Relaxed structures from a DFT study of these cases:
- V on Si's site with added H near the interface of nitrided SiO2 on the polar faces of 4H-SiC
- V on Si's site near the interface of nitrided SiO2 on the polar faces of 4H-SiC

They can include metastable forms and reference structures, such as a clean host or a free molecule. Learned potentials proposed many of the starting structures, and made any amorphous part.

A periodic cell (C83H3N13O62Si121V, charge -4, net moment 1 μB), relaxed in r2SCAN:
283
Lattice="11.0972 0 0 -0.4268 11.089 0 -0.4669 -0.38 26.8402" pbc="T T T"
C 7.97 0.719 0.521
C 2.031 2.071 0.718
C 3.294 7.294 0.708
C 0.198 7.968 0.707
C 10.126 2.925 0.805
C 6.333 6.523 0.769
N 5.003 1.387 0.914
C 1.218 5.063 0.863
N 8.371 8.747 0.859
N 5.426 9.572 0.869
N 2.466 10.248 0.933
N 10.588 10.979 0.869
N 7.092 3.621 0.963
N 4.197 4.289 0.97
N 9.259 5.816 0.995
Si 9.71 1.073 1.331
Si 6.689 1.904 1.343
Si 5.037 7.874 1.297
Si 1.994 8.555 1.34
Si 10.005 9.334 1.322
Si 7.165 10.027 1.282
Si 1.596 0.327 1.364
Si 3.759 2.588 1.374
Si 0.756 3.335 1.429
Si 8.78 4.124 1.444
Si 5.846 4.786 1.444
Si 2.944 5.522 1.434
Si 8.052 7.068 1.401
Si 4.159 10.761 1.376
Si -0.155 6.258 1.474
C 1.582 0.385 3.248
C 9.689 1.148 3.227
C 6.713 1.862 3.238
C 4.994 7.776 3.207
C 1.997 8.506 3.233
C 10.13 9.239 3.219
C 7.123 10.03 3.202
C 3.716 2.597 3.26
C 0.751 3.339 3.292
C 8.831 4.094 3.302
C 5.857 4.835 3.304
C 2.882 5.572 3.296
C -0.12 6.292 3.319
C 7.977 7.062 3.276
C 4.147 10.74 3.255
Si 8.842 10.493 3.812
Si 6.279 0.143 3.874
Si 3.291 0.872 3.883
Si 0.3 1.606 3.886
Si 8.414 2.36 3.878
Si 5.432 3.094 3.896
Si 2.461 3.835 3.91
Si 10.544 4.566 3.914
Si 7.561 5.335 3.915
Si 4.584 6.065 3.907
Si 1.589 6.795 3.898
Si 9.691 7.544 3.903
Si 6.701 8.307 3.865
Si 3.715 9.017 3.863
Si 0.721 9.745 3.875
C 8.842 10.484 5.747
C 6.285 0.144 5.781
C 3.298 0.876 5.782
C 0.31 1.61 5.778
C 8.416 2.356 5.779
C 5.442 3.099 5.782
C 2.453 3.838 5.793
C 10.551 4.574 5.794
C 7.561 5.329 5.802
C 4.583 6.068 5.798
C 1.593 6.792 5.794
C 9.691 7.539 5.791
C 6.701 8.285 5.777
C 3.719 9.007 5.775
C 0.734 9.74 5.773
Si 1.589 0.374 6.409
Si 9.694 1.112 6.388
Si 6.715 1.864 6.413
Si 3.738 2.603 6.402
Si 0.736 3.34 6.399
Si 8.836 4.086 6.401
Si 5.856 4.828 6.421
Si 2.879 5.564 6.418
Si -0.125 6.308 6.406
Si 7.984 7.054 6.419
Si 5 7.79 6.423
Si 2.011 8.515 6.418
Si 10.12 9.265 6.406
Si 7.14 10.006 6.405
Si 4.151 10.736 6.412
C 1.59 0.371 8.289
C 9.69 1.115 8.265
C 6.709 1.869 8.306
C 3.748 2.609 8.268
C 0.73 3.351 8.269
C 8.829 4.096 8.278
C 5.85 4.828 8.314
C 2.88 5.562 8.302
C -0.131 6.315 8.288
C 7.983 7.052 8.315
C 4.995 7.785 8.32
C 2.008 8.509 8.31
C 10.123 9.261 8.296
C 7.133 10.001 8.307
C 4.149 10.732 8.303
Si 7.991 0.638 8.939
Si 4.997 1.37 8.941
Si 2.042 2.106 8.877
Si 10.1 2.842 8.865
Si 7.133 3.597 8.935
Si 1.162 5.097 8.897
Si 9.27 5.812 8.931
Si 6.275 6.553 8.949
Si 0.297 8.034 8.95
Si 8.422 8.781 8.948
Si -0.123 -0.101 8.952
Si 4.147 4.321 8.961
Si 3.287 7.283 8.965
Si 5.424 9.508 8.963
Si 2.442 10.23 8.971
C 2.078 2.225 10.673
C 10.085 2.849 10.718
C 10.88 -0.117 10.797
C 7.969 0.651 10.839
C 4.992 1.372 10.837
C 7.138 3.605 10.835
C 1.153 5.13 10.765
C 9.271 5.809 10.837
C 6.279 6.551 10.848
C 8.416 8.769 10.848
C 2.505 10.144 10.823
C 4.166 4.327 10.874
C 3.285 7.254 10.876
C 0.281 8.03 10.864
C 5.433 9.497 10.867
Si 0.743 3.345 11.151
Si 9.711 1.139 11.425
Si 6.685 1.876 11.439
Si 8.868 4.068 11.431
Si 7.989 7.053 11.438
Si 3.673 2.567 11.477
Si 5.864 4.83 11.474
Si 2.853 5.531 11.484
Si -0.121 6.299 11.48
Si 4.987 7.766 11.489
Si 1.995 8.509 11.486
Si 10.127 9.309 11.472
Si 7.13 10.006 11.454
Si 4.101 10.74 11.482
V 1.629 0.457 11.63
C 0.742 3.298 12.89
C 9.723 1.177 13.34
C 6.679 1.888 13.323
C 8.001 7.06 13.316
C 3.686 2.627 13.415
C 8.902 4.056 13.36
C 5.907 4.836 13.399
C 2.824 5.508 13.432
C -0.131 6.257 13.444
C 4.971 7.726 13.425
C 1.963 8.496 13.405
C 10.122 9.314 13.413
C 7.124 10.015 13.356
C 4.14 10.708 13.397
C 1.565 0.427 13.823
Si 8.412 2.36 13.916
Si 2.215 3.74 13.903
Si -0.369 4.383 13.889
Si 7.659 5.33 13.919
Si 3.685 8.987 13.948
Si 8.823 10.56 13.943
Si 6.257 0.155 13.953
Si 3.309 0.887 14.036
Si 0.363 1.826 13.973
Si 5.416 3.133 13.989
Si 4.551 5.967 14.043
Si 9.681 7.588 13.957
Si 6.7 8.272 13.97
Si 1.564 6.731 14.073
Si 0.718 9.771 14.143
C 0.717 3.367 15.213
H 6.717 8.26 15.456
O 8.414 2.205 15.572
O 7.928 5.44 15.554
O 3.495 8.893 15.587
O 8.596 10.739 15.6
N 6.348 0.41 15.713
O 3.711 0.99 15.682
O 4.56 5.692 15.705
N 9.514 7.745 15.693
N 5.432 3.119 15.771
N 1.619 6.744 15.886
N 0.742 9.362 15.901
Si 7.965 0.761 16.182
Si 5.119 1.479 16.303
H 0.696 3.375 16.303
Si 2.139 8.38 16.308
Si 8.973 6.299 16.433
Si 5.014 4.496 16.717
Si -0.616 8.723 16.736
O 10.322 5.41 16.762
Si 0.596 6.212 17.189
O 7.969 0.876 17.775
O 3.903 3.927 17.818
O 6.095 5.17 17.75
O 8.209 6.763 17.762
O 0.012 7.627 17.783
O 2.614 8.333 17.846
O 4.983 1.544 17.939
O 9.743 9.633 17.872
Si 6.86 6.352 18.524
O 1.15 5.614 18.632
Si 4.01 2.587 18.73
O 5.945 7.684 18.694
O 0.274 0.629 18.818
O 2.537 1.945 18.93
Si 9.999 10.453 19.226
Si 7.629 0.396 19.26
O 6.034 10.348 19.314
O 2.057 10.382 19.343
Si 2.471 8.818 19.356
Si 1.727 0.711 19.536
Si 5.537 8.849 19.741
O 9.002 -0.23 19.809
O 7.412 5.83 19.949
Si 0.667 6.363 20.026
O 3.948 8.791 20.013
O 7.395 1.741 20.125
O 10.121 6.22 20.125
O 1.437 7.816 20.117
O 4.588 2.834 20.216
O -0.387 9.806 20.574
Si 8.783 5.528 20.756
O 8.901 3.896 20.853
O 1.43 0.855 21.14
O 6.241 8.461 21.136
Si 7.893 2.711 21.334
O 1.157 5.641 21.398
Si 5.098 2.619 21.73
Si 0.206 10.687 21.828
O 6.521 3.389 21.889
O 5.419 1.072 22.114
O 8.555 6.132 22.225
O 7.616 10.416 22.166
O 8.627 1.839 22.482
Si 6.612 9.208 22.508
O 3.96 3.113 22.745
O 10.522 0.088 22.758
O 1.254 9.918 22.79
Si 8.962 0.343 23.02
Si 1.259 5.785 23.007
O 5.308 9.821 23.225
O 2.303 6.936 23.437
O 7.326 8.15 23.449
Si 5.281 0.252 23.513
O 1.818 4.376 23.537
Si 7.718 6.595 23.511
O 6.387 5.689 23.662
O -0.133 6.122 23.732
O 3.716 0.236 23.828
Si 3.163 3.658 24.041
Si 2.036 10.373 24.153
O 8.604 0.024 24.57
O 4.572 7.311 24.598
O 6.15 0.898 24.721
O 4.187 4.678 24.754
Si 5.278 5.865 24.826
O 8.624 6.52 24.816
Si 2.983 7.528 24.78
O 2.591 9.072 24.894
O 2.629 2.524 25.047
O 1.504 0.143 25.102
Si 10.117 6.044 25.128
O -0.063 2.147 25.192
O 8.277 2.379 25.322
O 9.986 4.454 25.438
Si 7.588 0.89 25.541
Si 1.407 1.654 25.707
Si 9.736 2.902 25.851
O 2.55 6.714 26.108
O -0.294 7.154 26.111
O 6.093 5.898 26.197
H 0.798 4.689 26.613

A periodic cell (C83H3N13O62Si121V, charge -3), relaxed in r2SCAN:
283
Lattice="11.0972 0 0 -0.4268 11.089 0 -0.4669 -0.38 26.8402" pbc="T T T"
C 7.983 0.701 0.54
C 2.014 2.062 0.716
C 3.283 7.292 0.701
C 0.202 7.951 0.692
C 10.117 2.948 0.798
C 6.335 6.522 0.762
N 4.996 1.388 0.909
C 1.211 5.058 0.861
N 8.364 8.794 0.887
N 5.396 9.565 0.856
N 2.444 10.253 0.935
N 10.538 10.971 0.894
N 7.081 3.61 0.962
N 4.184 4.291 0.969
N 9.246 5.828 0.995
Si 9.72 1.145 1.311
Si 5.02 7.859 1.288
Si 1.989 8.553 1.339
Si 10.039 9.291 1.304
Si 7.087 10.021 1.263
Si 1.568 0.324 1.373
Si 6.678 1.895 1.359
Si 3.75 2.59 1.365
Si 0.751 3.337 1.429
Si 8.767 4.135 1.44
Si 5.836 4.784 1.44
Si 2.936 5.523 1.433
Si 8.045 7.084 1.41
Si 4.142 10.766 1.373
Si -0.163 6.249 1.474
C 1.573 0.383 3.249
C 9.677 1.136 3.212
C 6.704 1.863 3.242
C 4.988 7.78 3.201
C 1.988 8.502 3.231
C 10.12 9.241 3.208
C 7.125 10.035 3.186
C 3.708 2.595 3.254
C 0.74 3.338 3.292
C 8.824 4.093 3.299
C 5.849 4.836 3.298
C 2.874 5.569 3.294
C -0.128 6.294 3.317
C 7.97 7.06 3.277
C 4.139 10.739 3.251
Si 6.273 0.147 3.869
Si 3.283 0.872 3.888
Si 0.297 1.603 3.886
Si 8.402 2.36 3.881
Si 5.426 3.097 3.896
Si 2.453 3.833 3.913
Si 10.538 4.57 3.915
Si 7.552 5.333 3.919
Si 4.579 6.066 3.905
Si 1.584 6.791 3.901
Si 9.681 7.544 3.904
Si 6.701 8.304 3.864
Si 3.705 9.016 3.865
Si 0.718 9.745 3.874
Si 8.837 10.487 3.85
C 6.283 0.143 5.775
C 3.296 0.877 5.782
C 0.305 1.612 5.775
C 8.418 2.356 5.777
C 5.441 3.1 5.779
C 2.453 3.839 5.792
C 10.549 4.577 5.792
C 7.56 5.33 5.8
C 4.583 6.07 5.794
C 1.59 6.792 5.792
C 9.69 7.541 5.789
C 6.698 8.289 5.772
C 3.715 9.008 5.772
C 0.73 9.74 5.77
C 8.841 10.486 5.754
Si 1.586 0.375 6.405
Si 9.694 1.117 6.397
Si 6.713 1.865 6.413
Si 3.738 2.604 6.403
Si 0.734 3.344 6.401
Si 8.835 4.088 6.404
Si 5.855 4.829 6.422
Si 2.877 5.567 6.418
Si -0.126 6.309 6.409
Si 7.982 7.056 6.419
Si 4.997 7.791 6.423
Si 2.009 8.515 6.42
Si 10.12 9.263 6.414
Si 7.134 10.005 6.411
Si 4.149 10.736 6.413
C 1.588 0.373 8.285
C 9.688 1.114 8.27
C 6.706 1.869 8.302
C 3.747 2.611 8.268
C 0.726 3.354 8.269
C 8.827 4.096 8.277
C 5.848 4.828 8.31
C 2.877 5.565 8.298
C -0.134 6.318 8.286
C 7.98 7.051 8.311
C 4.993 7.785 8.316
C 2.005 8.51 8.309
C 10.12 9.264 8.299
C 7.131 10.001 8.305
C 4.147 10.732 8.304
Si 7.988 0.638 8.942
Si 4.996 1.37 8.945
Si 2.04 2.111 8.858
Si 10.095 2.842 8.871
Si 7.13 3.597 8.938
Si 1.159 5.103 8.896
Si 9.267 5.812 8.933
Si 6.272 6.553 8.949
Si -0.123 -0.101 8.96
Si 4.144 4.325 8.957
Si 3.285 7.286 8.965
Si 0.292 8.035 8.956
Si 8.418 8.779 8.951
Si 5.423 9.506 8.964
Si 2.44 10.231 8.961
C 2.074 2.221 10.665
C 10.085 2.845 10.72
C -0.178 -0.112 10.822
C 7.975 0.649 10.833
C 4.993 1.372 10.841
C 7.137 3.602 10.834
C 1.152 5.135 10.76
C 9.269 5.807 10.835
C 6.274 6.548 10.845
C 8.416 8.768 10.844
C 2.491 10.169 10.823
C 4.156 4.33 10.866
C 3.281 7.264 10.872
C 0.278 8.034 10.865
C 5.431 9.495 10.863
Si 0.731 3.36 11.158
Si 9.721 1.13 11.441
Si 6.693 1.873 11.446
Si 8.867 4.066 11.437
Si 7.988 7.052 11.44
V 1.685 0.511 11.529
Si 3.703 2.59 11.495
Si 5.865 4.827 11.479
Si 2.847 5.541 11.489
Si -0.125 6.301 11.486
Si 4.986 7.765 11.493
Si 1.987 8.513 11.495
Si 10.127 9.318 11.487
Si 7.133 10.006 11.457
Si 4.114 10.736 11.495
C 0.748 3.296 12.889
C 9.72 1.17 13.337
C 6.684 1.884 13.325
C 8.002 7.057 13.313
C 3.693 2.625 13.413
C 8.905 4.052 13.362
C 5.908 4.833 13.399
C 2.825 5.507 13.428
C -0.129 6.255 13.443
C 4.972 7.722 13.422
C 1.965 8.495 13.401
C 10.12 9.312 13.412
C 7.125 10.011 13.353
C 4.15 10.701 13.394
C 1.577 0.423 13.751
Si 8.416 2.354 13.922
Si 2.218 3.736 13.91
Si -0.362 4.376 13.895
Si 7.663 5.328 13.921
Si 3.688 8.984 13.947
Si 8.823 10.556 13.943
Si 6.263 0.15 13.959
Si 3.308 0.875 14.02
Si 0.366 1.803 13.951
Si 5.423 3.129 13.996
Si 4.553 5.964 14.047
Si 9.682 7.588 13.959
Si 6.702 8.269 13.971
Si 1.566 6.732 14.076
Si 0.715 9.778 14.124
C 0.736 3.356 15.208
H 6.716 8.257 15.455
O 8.418 2.201 15.575
O 7.935 5.442 15.552
O 3.498 8.898 15.583
O 8.594 10.734 15.598
N 6.35 0.407 15.715
O 3.713 0.989 15.667
O 4.56 5.685 15.704
N 9.515 7.749 15.69
N 5.436 3.115 15.773
N 1.625 6.755 15.88
N 0.744 9.377 15.885
Si 7.968 0.757 16.188
Si 5.117 1.473 16.303
H 0.719 3.36 16.299
Si 2.138 8.394 16.304
Si 8.981 6.3 16.433
Si 5.02 4.494 16.722
O 10.335 5.414 16.749
Si -0.613 8.734 16.727
Si 0.603 6.221 17.183
O 6.107 5.172 17.743
O 7.972 0.873 17.78
O 3.917 3.926 17.827
O 8.223 6.76 17.766
O 0.02 7.638 17.771
O 2.61 8.356 17.842
O 4.979 1.535 17.939
O 9.745 9.639 17.866
Si 6.871 6.35 18.524
O 1.156 5.622 18.625
Si 4.018 2.584 18.737
O 5.96 7.684 18.693
O 0.288 0.626 18.815
O 2.541 1.954 18.943
Si 10.009 10.453 19.222
Si 7.639 0.393 19.268
O 6.045 10.346 19.326
Si 2.478 8.825 19.358
O 2.075 10.391 19.366
Si 1.734 0.716 19.543
Si 5.545 8.845 19.74
O 9.015 -0.227 19.815
O 7.42 5.822 19.948
Si 0.676 6.366 20.021
O 3.957 8.781 20.009
O 7.405 1.738 20.136
O 10.13 6.219 20.127
O 1.443 7.818 20.115
O 4.605 2.82 20.224
O -0.376 9.8 20.569
Si 8.792 5.527 20.755
O 8.913 3.897 20.866
O 1.426 0.86 21.146
O 6.24 8.452 21.14
Si 7.906 2.71 21.341
O 1.169 5.64 21.393
Si 5.111 2.617 21.739
Si 0.213 10.681 21.822
O 6.534 3.385 21.903
O 5.43 1.074 22.144
O 8.56 6.139 22.223
O 7.602 10.423 22.167
O 8.642 1.837 22.493
Si 6.606 9.207 22.506
O 10.527 0.064 22.76
O 3.97 3.115 22.753
O 1.266 9.919 22.791
Si 8.97 0.334 23.009
Si 1.269 5.784 22.998
O 5.303 9.813 23.234
O 2.312 6.934 23.437
Si 5.284 0.243 23.531
O 1.823 4.378 23.542
Si 7.718 6.604 23.502
O 7.327 8.159 23.456
O 6.386 5.699 23.661
O -0.124 6.121 23.728
O 3.721 0.236 23.86
Si 3.169 3.66 24.042
Si 2.036 10.371 24.157
O 8.625 0.008 24.568
O 4.571 7.313 24.631
O 6.155 0.867 24.757
O 4.191 4.679 24.767
Si 5.282 5.866 24.827
O 8.625 6.529 24.812
Si 2.978 7.526 24.783
O 2.579 9.068 24.909
O 1.498 0.14 25.109
O 2.628 2.53 25.055
Si 10.116 6.045 25.11
O -0.067 2.151 25.194
O 8.27 2.363 25.332
O 9.974 4.458 25.438
Si 7.609 0.861 25.533
Si 1.406 1.655 25.697
Si 9.729 2.905 25.834
O 2.529 6.71 26.109
O -0.294 7.147 26.109
O 6.108 5.892 26.197
H 0.793 4.685 26.611

A periodic cell (C83H3N13O62Si121V, charge +2, net moment 1 μB), relaxed in r2SCAN:
283
Lattice="11.0972 0 0 -0.4268 11.089 0 -0.4669 -0.38 26.8402" pbc="T T T"
C 7.983 0.705 0.541
C 2.02 2.06 0.717
C 6.338 6.518 0.748
C 3.279 7.29 0.689
C 0.203 7.952 0.68
C 10.125 2.943 0.793
N 4.999 1.379 0.924
C 1.21 5.058 0.864
N 8.371 8.791 0.888
N 5.399 9.572 0.868
N 2.444 10.253 0.949
N 10.539 10.974 0.902
N 7.088 3.611 0.969
N 4.187 4.284 0.977
N 9.244 5.827 1.006
Si 7.099 10.014 1.238
Si 1.571 0.328 1.348
Si 9.724 1.141 1.295
Si 6.677 1.905 1.334
Si 5.022 7.855 1.262
Si 1.987 8.553 1.322
Si 10.043 9.291 1.283
Si 4.133 10.762 1.35
Si 3.75 2.589 1.35
Si 0.757 3.332 1.417
Si 8.771 4.138 1.414
Si 5.836 4.78 1.423
Si 2.939 5.517 1.415
Si 8.043 7.079 1.391
Si -0.164 6.251 1.451
C 9.68 1.137 3.216
C 6.704 1.86 3.235
C 4.988 7.775 3.191
C 1.986 8.5 3.234
C 10.122 9.242 3.213
C 7.123 10.031 3.18
C 1.572 0.38 3.255
C 3.707 2.591 3.263
C 0.739 3.334 3.297
C 8.823 4.092 3.291
C 5.849 4.832 3.297
C 2.877 5.566 3.291
C -0.125 6.289 3.31
C 7.974 7.061 3.274
C 4.136 10.737 3.253
Si 6.693 8.3 3.845
Si 3.708 9.005 3.848
Si 8.829 10.489 3.829
Si 6.275 0.145 3.861
Si 3.28 0.871 3.88
Si 0.295 1.605 3.872
Si 8.399 2.359 3.871
Si 5.424 3.094 3.882
Si 2.449 3.833 3.898
Si 10.537 4.566 3.904
Si 7.55 5.333 3.907
Si 4.578 6.066 3.892
Si 1.584 6.785 3.891
Si 9.683 7.537 3.888
Si 0.717 9.743 3.862
C 8.829 10.482 5.748
C 6.277 0.143 5.772
C 3.282 0.874 5.809
C 0.296 1.608 5.798
C 8.402 2.359 5.773
C 5.431 3.098 5.78
C 2.442 3.837 5.793
C 10.536 4.575 5.791
C 7.549 5.329 5.796
C 4.574 6.066 5.791
C 1.58 6.786 5.79
C 9.68 7.534 5.782
C 6.689 8.286 5.766
C 3.708 9.004 5.768
C 0.723 9.742 5.796
Si 1.576 0.375 6.369
Si 9.666 1.117 6.362
Si 6.701 1.865 6.401
Si 3.733 2.614 6.383
Si 0.724 3.355 6.375
Si 8.822 4.091 6.391
Si 5.847 4.83 6.41
Si 2.873 5.566 6.404
Si -0.137 6.306 6.394
Si 7.969 7.051 6.405
Si 4.993 7.784 6.408
Si 2.009 8.499 6.391
Si 10.099 9.249 6.38
Si 7.122 9.998 6.393
Si 4.153 10.726 6.382
C 9.656 1.126 8.25
C 6.696 1.87 8.302
C 3.752 2.618 8.273
C 0.709 3.367 8.265
C 8.818 4.096 8.272
C 5.845 4.828 8.308
C 2.873 5.559 8.296
C -0.143 6.315 8.281
C 7.972 7.045 8.307
C 4.989 7.78 8.312
C 2.001 8.481 8.299
C 10.099 9.235 8.282
C 7.127 9.997 8.3
C 4.169 10.732 8.29
C 1.578 0.368 8.434
Si 2.051 2.218 8.813
Si 7.957 0.635 8.936
Si 5.002 1.375 8.941
Si 10.073 2.855 8.859
Si 7.123 3.602 8.936
Si 1.154 5.12 8.893
Si 9.257 5.811 8.931
Si 6.269 6.548 8.947
Si 0.282 8.015 8.946
Si 8.391 8.76 8.943
Si 2.531 10.139 8.879
Si 10.412 10.948 8.861
Si 4.153 4.344 8.956
Si 3.297 7.262 8.961
Si 5.436 9.488 8.953
V 1.592 0.384 10.51
C 2.063 2.177 10.706
C 10.073 2.849 10.71
C 10.894 -0.112 10.793
C 7.977 0.644 10.834
C 4.988 1.374 10.841
C 7.13 3.606 10.832
C 1.153 5.119 10.759
C 9.263 5.81 10.835
C 6.268 6.552 10.845
C 8.412 8.78 10.84
C 2.487 10.174 10.83
C 4.146 4.331 10.868
C 3.275 7.269 10.87
C 0.275 8.022 10.856
C 5.416 9.493 10.858
Si 0.69 3.367 11.168
Si 8.849 4.081 11.447
Si 9.683 1.179 11.453
Si 6.7 1.888 11.46
Si 3.734 2.61 11.51
Si 5.864 4.833 11.495
Si 2.841 5.539 11.51
Si -0.136 6.282 11.502
Si 7.98 7.05 11.453
Si 4.984 7.756 11.513
Si 1.968 8.466 11.517
Si 10.114 9.255 11.503
Si 7.124 10.006 11.476
Si 4.17 10.749 11.504
C 0.759 3.301 12.891
C 9.731 1.172 13.332
C 6.686 1.89 13.324
C 7.995 7.062 13.313
C 3.686 2.608 13.407
C 8.904 4.054 13.36
C 5.904 4.838 13.401
C 2.824 5.508 13.437
C -0.129 6.256 13.445
C 4.965 7.73 13.429
C 1.963 8.498 13.386
C 10.119 9.317 13.398
C 7.112 10.015 13.358
C 4.125 10.723 13.384
C 1.57 0.435 13.936
Si 8.41 2.364 13.941
Si 2.218 3.746 13.917
Si -0.375 4.393 13.909
Si 7.66 5.335 13.943
Si 6.267 0.169 13.983
Si 0.342 1.838 13.957
Si 5.437 3.139 14.024
Si 9.67 7.581 13.983
Si 6.698 8.267 13.995
Si 3.68 8.984 13.959
Si 8.81 10.555 13.962
Si 3.356 0.902 14.118
Si 4.553 5.968 14.077
Si 1.563 6.728 14.11
Si 0.708 9.72 14.15
C 0.72 3.352 15.206
H 6.708 8.263 15.474
O 8.431 2.192 15.573
O 7.949 5.446 15.551
O 3.475 8.935 15.575
O 8.598 10.743 15.593
N 6.351 0.421 15.716
O 3.721 0.993 15.715
O 4.548 5.681 15.707
N 9.499 7.769 15.687
N 5.426 3.126 15.774
N 1.633 6.769 15.879
N 0.734 9.372 15.873
Si 7.974 0.757 16.227
H 0.689 3.321 16.294
Si 2.144 8.399 16.344
Si 5.14 1.494 16.358
Si 8.986 6.307 16.456
O 10.358 5.426 16.695
Si 5.024 4.512 16.763
Si -0.635 8.749 16.753
Si 0.61 6.224 17.208
O 6.131 5.193 17.731
O 7.959 0.878 17.798
O 3.92 3.929 17.833
O 8.235 6.769 17.773
O 0.022 7.648 17.754
O 2.622 8.35 17.856
O 9.747 9.673 17.861
O 5.003 1.563 17.967
O 1.163 5.624 18.623
Si 6.883 6.364 18.556
O 5.971 7.694 18.696
O 0.302 0.634 18.823
Si 4.022 2.602 18.784
O 2.558 1.95 18.946
Si 10.02 10.47 19.245
Si 7.637 0.397 19.308
O 2.08 10.386 19.343
O 6.044 10.352 19.332
Si 2.489 8.825 19.388
Si 1.748 0.714 19.561
O 9.021 -0.224 19.822
Si 5.555 8.848 19.759
O 7.441 5.818 19.958
Si 0.692 6.352 20.049
O 3.967 8.778 20.022
O 10.151 6.21 20.129
O 1.447 7.809 20.113
O 7.413 1.749 20.156
O 4.617 2.855 20.25
O -0.363 9.796 20.571
Si 8.813 5.525 20.773
O 8.932 3.899 20.884
O 6.26 8.451 21.149
O 1.455 0.84 21.163
Si 7.923 2.719 21.365
O 1.203 5.621 21.405
Si 5.13 2.633 21.766
Si 0.227 10.667 21.834
O 6.553 3.391 21.933
O 5.426 1.081 22.152
O 8.58 6.153 22.234
O 7.602 10.435 22.175
O 8.661 1.844 22.516
Si 6.615 9.212 22.514
O 10.544 0.058 22.77
O 3.988 3.129 22.78
O 1.269 9.895 22.808
Si 8.988 0.334 23.005
Si 1.3 5.774 23.006
O 5.304 9.809 23.241
O 2.36 6.916 23.444
Si 5.275 0.237 23.526
Si 7.726 6.621 23.5
O 7.337 8.175 23.477
O 1.827 4.373 23.587
O 6.39 5.718 23.663
O -0.094 6.138 23.731
O 3.718 0.225 23.884
Si 3.187 3.667 24.061
Si 2.038 10.352 24.165
O 8.646 0.021 24.579
O 4.589 7.324 24.735
O 6.142 0.863 24.77
O 4.199 4.686 24.81
Si 5.298 5.865 24.832
O 8.629 6.531 24.821
Si 2.989 7.523 24.792
O 2.567 9.055 24.95
O 1.504 0.125 25.136
O 2.656 2.533 25.093
Si 10.124 6.056 25.083
O -0.056 2.158 25.207
O 8.261 2.379 25.352
Si 7.603 0.871 25.494
O 9.989 4.475 25.467
Si 1.422 1.651 25.672
Si 9.732 2.916 25.805
O 2.505 6.699 26.122
O -0.291 7.149 26.118
O 6.147 5.857 26.208
H 0.787 4.679 26.613
